## PbIn2I2Br2 (C2/m)
r²SCAN+rVV10 shifted to the HSE06 gap results
n (λ = 589 nm, E at 4° to c): 2.72
refractive index along the b axis at 589 nm: 2.73
refractive index at 589 nm for light polarized almost perpendicular to the bc plane: 3.21

## CsFeS2 (Immm)
r²SCAN+rVV10 results
largest sphere-integrated spin magnetisation: 3.24 μB

## PbGa2Br4 (Cmmm)
r²SCAN+SOC results
spin-orbit-induced spin splitting in the valence band: 0.00 meV
linear-in-k valence-band spin-splitting parameter: 0.00 eV Å
conduction-band spin splitting: 0.00 meV
conduction band spin splitting parameter αc: 0.00 eV Å

## CaGe2 (P63mc)
r²SCAN results
incompressibility: 57 GPa

## Hg2PaF7 (Cc)
r²SCAN+rVV10 results
calculated band gap: 2.6 eV

## K3NpCl6 (P21/c)
r²SCAN+U results
energy above the convex hull: 28 meV per atom
ρ: 2.91 g/cm^3

## Ti3O3N2 (Cm)
r²SCAN results
valence-band separation Ev1 − Ev2: 0.33 eV

## Na2HgPdCl6 (P1)
r²SCAN+rVV10 results
E_f: -1.3 eV/atom

## V2MnRu (Fm-3m)
r²SCAN results
CIE 1976 lightness: 81
CIE 1976 a* coordinate: -1
color parameter b*: 5
CIELAB chroma C*: 5

## Ba3PdAg3 (C2/m)
r²SCAN results
dNN(Ag–Ag): 2.76 angstrom
minimum Pd–Ag interatomic distance: 2.76 angstrom
minimum Ba–Pd interatomic distance: 3.28 angstrom
minimum Ba–Ag interatomic distance: 3.30 angstrom

## CeFe2F8 (Cm)
r²SCAN+U shifted to the HSE06 gap results
refractive index n (λ → ∞): 1.71
optical permittivity ε_opt: 2.94
real refractive index (589 nm): 1.32
static electronic birefringence: 0.136
optical anisotropy Δn (589 nm): 0.410
energy at which direct absorption first reaches 1 per micrometre: 1.66 eV

## In3Ga12Sn (P4/mmm)
r²SCAN results
Ga 4p orbital occupancy per atom: 1.8
normalized first moment of the occupied Ga 4p projected density of states about EF: -3.98 eV
Sn 5s orbital occupancy per atom: 1.4
normalized first moment of the occupied Sn 5s projected density of states about EF: -6.61 eV
Sn 5p orbital occupancy per atom: 2.2
normalized first moment of the occupied Sn 5p projected density of states about EF: -3.95 eV

## Sc3O3Se (R-3)
r²SCAN shifted to the HSE06 gap results
calculated onset energy in excess of the band gap Eg: 0.68 eV
energy at which direct absorption first reaches 10 per micrometre: 1.59 eV
α_dir(589 nm): 57 per μm
ideal solar conversion efficiency of a 0.5 micron thick PV cell without phonon-assisted absorption: 12.4 %

## Ti3RuPd4 (P4/mmm)
r²SCAN results
⟨q_Bader⟩(Ti): 1.52 e
⟨q_Bader⟩(Ru): -1.34 e
⟨q_Bader⟩(Pd): -0.81 e

## CeBi2NpO8 (P-1)
r²SCAN shifted to the HSE06 gap results
real part of the refractive index at 589 nm with the electric field 49° off the a axis: 2.63
refractive index at 589 nm in a direction 46° from the b axis: 2.86
real part of the refractive index at 589 nm with the electric field 41° off the a axis: 3.48

## Rb2ScPuS4 (P2/m)
r²SCAN+rVV10 results
average Bader volume of Rb: 26.9 Å³
average Bader volume of Sc: 10.7 Å³
average Bader volume of Pu: 20.4 Å³
average Bader volume of S: 31.2 Å³

## YNiSn2 (Pnma)
r²SCAN results
Y 4d orbital occupancy per atom: 2.2
normalized first moment of the occupied Y 4d projected density of states about EF: -2.38 eV
Ni 3d orbital occupancy per atom: 8.9
normalized first moment of the occupied Ni 3d projected density of states about EF: -1.97 eV
Sn 5s orbital occupancy per atom: 1.4
normalized first moment of the occupied Sn 5s projected density of states about EF: -7.57 eV

## CsKCo2Br8 (P-1)
r²SCAN+U+rVV10 results
total magnetic moment per atom: 0.0 Bohr magnetons per atom

## TiTaMoMn (F-43m)
r²SCAN results
average volume per atom: 15 Å3/atom

## Tl3Ac2PuSe6 (C2/m)
r²SCAN+rVV10 results
total magnetic moment per atom: 0.4 Bohr magnetons per atom

## BaAu2Ga (Pnma)
r²SCAN results
⟨q_Bader⟩(Ba): 1.32 e
⟨q_Bader⟩(Au): -0.81 e
⟨q_Bader⟩(Ga): 0.29 e

## KSr2BiF8 (I4/mmm)
r²SCAN shifted to the HSE06 gap+SOC results
n(E ⊥ c) at 589 nm: 1.59
index of refraction for c-polarized light (589 nm): 1.60

## La2PtSi2 (C2/m)
r²SCAN results
free-carrier plasma frequency: 2.32 eV
vF,rms: 2.74 ×10⁵ m/s
figure of merit ρ0λ: 30.6 ×10⁻¹⁶ Ω m²
ħω_p,min: 2.00 eV
highest plasma frequency ωp in any direction: 2.68 eV
product of resistivity and electron mean free path along the most favourable axis: 26.1 ×10⁻¹⁶ Ω m²

## Ba2Pd4SbAs3 (P-4m2)
r²SCAN results
electric field gradient Vzz at Ba: -1.26 ×10²¹ V/m²
Ba-site field-gradient asymmetry parameter: 0.92
size of the Ba NMR quadrupolar coupling CQ: 7.18 MHz
highest ν_NQR(Ba): 4.06 MHz
electric field gradient Vzz at Sb: -24.3 ×10²¹ V/m²
Sb-site field-gradient asymmetry parameter: 0.00

## SrTaRh2 (P4/mmm)
r²SCAN results
average Bader volume of Sr: 18.1 Å³
average Bader volume of Ta: 13.4 Å³
average Bader volume of Rh: 23.2 Å³

## Li3TbY2S6 (C2/m)
HSE06 results
remark: 4f levels left out
calculated smallest valence-to-conduction band separation at the same k-point: 3.38 eV

## Sr2BiPdO6 (P21/c)
HSE06 results
calculated band gap: 0.0 eV

## ScZrTi2N4 (P2/m)
r²SCAN results
unscreened plasma energy of the conduction electrons: 6.03 eV
lowest principal unscreened plasma frequency: 5.93 eV
lowest plasmon energy: 14.81 eV
plasmonic quality factor −ε1/ε2 at 633 nm: 2.3
αs (opaque sample): 30 %
T_vis of a 10 nm film: 74 %

## IrClF4 (P21)
r²SCAN+rVV10 results
minimum Ir–F interatomic distance: 1.85 angstrom
minimum Ir–Cl interatomic distance: 2.19 angstrom

## BaCa2IrO5 (Immm)
r²SCAN results
average volume per atom: 14 Å3/atom

## Ba2YMnS5 (Cmc21)
r²SCAN+rVV10 results
energy offset ΔE to the next same-spin valence band: 0.00 eV

## Ti5WSn2 (I4/mmm)
r²SCAN results
magnetic polarization J: 0.021 T
spin polarization at EF: -9 %